DFT results

| Crystal | Case | Theory | Remark | Result |
|---|---|---|---|---|
| α-cristobalite SiO2(101) with 4.9 single silanols per nm² | Sn atom (bonded to 4 Cl, and to O of the surface) of intact adsorbed SnCl4, coverage 0.61 per nm² | HSE06 ΔSCF on r2SCAN+rVV10 geometries | not checked against measurements | ΔE_B(Sn 3d5/2) relative to Sn bound to 4 Cl in SnCl₄(g) -1.03 eV |
| adsorbate-free Ru(0001) | Sn atom (in C6H18N3Sn; bonded to 3 N, and to Ru of the surface) of reacted Sn(NMe2)4 (split into C6H18N3Sn (on Ru) and C2H6N (on Ru)), coverage 0.99 per nm² | r2SCAN ΔSCF on r2SCAN+rVV10 geometries | not checked against measurements; other products may be lower | core-level Sn 3d5/2 binding-energy shift (relative to Sn bonded to 4 N in gaseous Sn(NMe2)4, after adding the adsorbate-free surface's work function) -0.80 eV; initial-state part of the Sn 3d5/2 shift (relative to Sn bonded to 4 N in gaseous Sn(NMe2)4, after adding the adsorbate-free surface's work function) 1.49 eV; final-state (screening) part of the Sn 3d5/2 shift (relative to Sn bonded to 4 N in gaseous Sn(NMe2)4, after adding the adsorbate-free surface's work function) -2.29 eV |
| NH₂/NH-terminated β-Si₃N₄(0001) with 6.0 NH₂ nm⁻² and 6.0 NH nm⁻² | Sn atom (bonded to 4 Cl, and to N of the surface) of intact adsorbed SnCl4, coverage 0.67 per nm² | HSE06 ΔSCF on r2SCAN+rVV10 geometries | not checked against measurements; less sure, as electrons probably drifted into a level that the hole pulls down | ΔE_B(Sn 3d5/2) relative to Sn bound to 4 Cl in SnCl₄(g) -3.12 eV |
| gaseous tetrakis(dimethylamido)tin (Sn(NMe2)4) | Sn atom (bonded to 4 N), isolated molecule | PBEsol ΔSCF on r2SCAN+rVV10 geometries | - | core-level Sn 3d5/2 binding-energy shift (relative to Sn bonded to 4 C in gaseous SnMe4) 0.15 eV |
| clean (110) face of SnO₂ in the rutile structure | surface Sn atom (bonded to 5 O, and to Cl of the adsorbate; 1.3 Å below the adsorbate-free surface's top heavy atom; one of 2 alike) beside the adsorbed product of the step MoO2Cl2 → MoO2Cl* + Cl*, coverage 0.78 per nm² | PBEsol ΔSCF on r2SCAN+rVV10 geometries | its lab check passed, but had no case like this; the product may have lower forms | Sn 3d5/2 relative binding energy (substrate line set to zero) 0.20 eV |
| bare, unpassivated (110) RuAl | Sn atom (bonded to 4 N, and to 2 Al and 2 Ru of the surface) of intact adsorbed Sn(NMe2)4, coverage 1.00 per nm² | RPBE ΔSCF on r2SCAN+rVV10 geometries | not checked against measurements; partly dissociated, with a bond stretched by over 18%; at best metastable, as a reacted form is lower | core-level Sn 3d5/2 binding-energy shift (relative to Sn bonded to 4 N in gaseous Sn(NMe2)4, after adding the adsorbate-free surface's work function) -1.20 eV |
| gaseous tin tetrachloride (SnCl4) | Sn atom (bonded to 4 Cl), isolated molecule | RPBE ΔSCF on r2SCAN+rVV10 geometries | - | core-level Sn 3d5/2 binding-energy shift (relative to Sn bonded to 4 C in gaseous SnMe4) 3.55 eV |
| bare, unpassivated (110) NiAl | Sn atom (bonded to 4 N, and to Ni of the surface) of intact adsorbed Sn(NMe2)4, coverage 1.08 per nm² | RPBE ΔSCF on r2SCAN+rVV10 geometries | not checked against measurements; partly dissociated, with a bond stretched by over 18% | core-level Sn 3d5/2 binding-energy shift (relative to Sn bonded to 4 N in gaseous Sn(NMe2)4, after adding the adsorbate-free surface's work function) -0.93 eV |
| bare Si(100) in the p(2×2) buckled-dimer reconstruction | Sn atom (in Cl2Sn; bonded to 2 Cl, and to Si of the surface) of reacted SnCl4 (split into Cl2Sn (on Si) and 2 × Cl (on Si)), coverage 0.85 per nm² | HSE06 ΔSCF on r2SCAN+rVV10 geometries | not checked against measurements; other products may be lower; less sure, as electrons probably drifted into a level that the hole pulls down | ΔE_B(Sn 3d5/2) relative to Sn bound to 4 Cl in SnCl₄(g) -3.08 eV |
| gaseous tin tetrabromide (SnBr4) | Sn atom (bonded to 4 Br), isolated molecule | r2SCAN ΔSCF on r2SCAN+rVV10 geometries | - | core-level Sn 3d5/2 binding-energy shift (relative to Sn bonded to 4 C in gaseous SnMe4) 3.25 eV; initial-state part of the Sn 3d5/2 shift (relative to Sn bonded to 4 C in gaseous SnMe4) 3.48 eV; final-state (screening) part of the Sn 3d5/2 shift (relative to Sn bonded to 4 C in gaseous SnMe4) -0.23 eV |